First-principles data

Compound & Space group & Case & measured & Functional & Remark & Result \\
\hline
CoNiAl2 & P21 & - & - & GGA-PBE & doubtful: it includes the strain energy of another functional's geometry & heat of formation -0.52 eV atom⁻¹ \\
(100)-oriented tetragonal ZrO$_2$ surface & - & 7.1 Å thick & ZrO2 (tetragonal, P42/nmc): mean surface energy 0.9 J/m² (powder, nanostructure, surface enthalpy, nanocrystalline, area from XRD crystallite size, oxide melt solution calorimetry) & rigid-ion Morse (force field) & doubtful & surface formation energy 2.43 J/m² \\
(10-10)-oriented N1 Ti1 surface & #194 & 5.0 Å thick & bulk N1 Ti1 (phase not stated): band gap 0 eV (metallic, no gap) & r²SCAN & - & calculated band gap 0.00 eV \\
HfTe2 & P-3m1 & sheet, 1 layer & - & LDA & - & E$_{vac}$ − E$_F$ 4.95 eV \\
Mo6 Ni1 Rh1 & #200 & - & - & SevenNet-0 (machine-learned potential) & - & volume 15.3 Å³ per atom \\
InGa5Te5Se & Cm & sheet, 1 layer & - & LDA & - & calculated minimum direct energy gap 1.373 eV \\
La1 Sn8 Sr1 & #38 & - & - & LDA & doubtful: it includes the strain energy of another functional's geometry & energy of mixing ΔE$_{mix}$ (reference states: SrSn$_4$ and LaSn$_4$, both in space group Cmcm) -0.010 meV per atom \\
Ge2 N4 Sn1 & #11 & gallium replacing germanium (Ga$_{Ge}$) (site 1 of 2), 1 out of 12 & - & PBE0 & - & calculated largest spacing between adjacent energy levels near the Fermi level 1.664 eV; calculated ε(lowest unoccupied) − ε(highest occupied) 1.043 eV; net μ$_{spin}$ per cell 1 μB; largest on-site spin moment 0.418 μB \\
As2 Cu4 Sr1 & #166 & selenium replacing arsenic (Se$_{As}$), 1 out of 8 & - & r²SCAN & - & a-axis length 4.154 angstrom; c-axis length 23.75 angstrom; mean distance between the dopant and its 4 nearest neighbours 2.508 angstrom; relative change in volume per atom 0.397 % \\
C1 Ge2 Sn3 & #156 & neutral germanium on the carbon site (Ge$_{C}$), 24-atom supercell & - & GGA-PBEsol & - & electronic DOS in a window of about ±0.4 eV centered on the Fermi energy 0.147 states/eV per atom \\
C2 Cr1 Ti1 & #166 & neutral chromium vacancy defect (v$_{Cr}$), 28-atom supercell & - & GGA-PBE & doubtful: the average over energy may be far from the value at the Fermi level itself, and can even change the other way & electronic DOS in a window of about ±0.4 eV centered on the Fermi energy 0.497 states/eV per atom \\
Mg3 Mn1 Ni2 & #227 & - & - & PET-OMat-S (machine-learned potential) & - & heat of formation -0.15 eV atom⁻¹ \\
(010)-oriented α-PbF$_2$ surface & #62 & 3.9 Å thick & - & LAK & - & ionization potential (IP) 7.13 eV \\
Al2 As1 P1 & #115 & - & - & GGA-PBEsol & doubtful & total (electronic + ionic) dielectric constant 11.0 \\
Ge1 S8 Sn3 & #10 & nanosheet, 2 monolayers & - & PBE0@PBE & - & calculated minimum direct energy gap 2.743 eV \\
Au1 La1 O2 & #194 & magnesium replacing lanthanum (Mg$_{La}$), 1 out of 8 & - & RPBE & - & calculated largest spacing between adjacent energy levels near the Fermi level 2.585 eV; calculated ε(lowest unoccupied) − ε(highest occupied) 0.000 eV \\
CoNi3Si8 & Pm-3m & neutral Si vacancy, 24-atom cell, from the pure elements & - & MACE-MPA-0 (machine-learned potential) & - & ΔE$_f$ 1.14 eV \\
Mo1 O8 Pb2 W1 & #5 & - & - & GGA-PBE & - & a-axis length 7.817 angstrom; cell length b 12.27 angstrom; c-axis length 5.527 angstrom \\
(100)-oriented As5 Ga3 In2 surface & #5 & 13.8 Å thick & - & GGA-PBE & - & CBM depth below vacuum 3.80 eV \\
Se3S & Im-3m & - & - & PBEsol+D3(BJ) & - & heat of formation 0.10 eV atom⁻¹ \\
B3P2N & Cmc21 & - & - & MACE-MPA-0 (machine-learned potential) & - & bulk modulus B 155 GPa \\
IrCo4 & C2/m & (001) surface, 16.1 Å film & - & GGA-PBE & - & electronic DOS in a window of about ±0.2 eV centered on the Fermi energy 1.372 states/eV per atom; spin polarization around the Fermi energy -44.73 %; largest on-site spin moment 1.859 μB \\
As4 Hg1 Na4 Zn3 & #121 & - & - & GGA-PBEsol & - & bulk modulus B 41 GPa \\
C1 N1 Zr3 & #148 & - & - & GGA-PBEsol & - & heat of formation -1.15 eV atom⁻¹ \\
LaYTe6 & Amm2 & sheet, 2 layers & - & PBE+D3(BJ) & - & electronic DOS in a window of about ±0.2 eV centered on the Fermi energy 0.237 states/eV per atom \\
(110)-oriented Al1 As1 surface & - & 12.0 Å thick & Al1 As1 (F-43m): electron affinity 3.5 eV (300 K) & WC & - & CBM depth below vacuum 4.34 eV \\
C2 Hf1 Si1 & #160 & aluminum replacing silicon (Al$_{Si}$), 1 out of 7 & - & MACE-MPA-0 (machine-learned potential) & - & substitution energy 0.03 eV \\
B2 Co1 Fe2 Ni1 & #8 & - & - & LDA & doubtful: it includes the strain energy of another functional's geometry & heat of formation -0.30 eV atom⁻¹ \\
In2AlAs3 & P3m1 & - & - & r²SCAN & - & calculated minimum direct energy gap 0.505 eV \\
Fe1 Mn1 V2 & #123 & - & - & GGA-PBEsol & - & volume 11.4 Å³ per atom \\
tetradymite-type Sb2SeTe2 & R-3m & sheet, 2 layers & - & PBE+D3(BJ) & - & energy of cleavage 0.46 J/m² \\
B2 N1 P1 & #160 & neutral boron on the nitrogen site (B$_{N}$), 28-atom supercell & - & GGA-PBEsol & - & average nearest-neighbor outward relaxation at the defect site 0.059 angstrom; greatest distance moved by any host atom 0.077 angstrom \\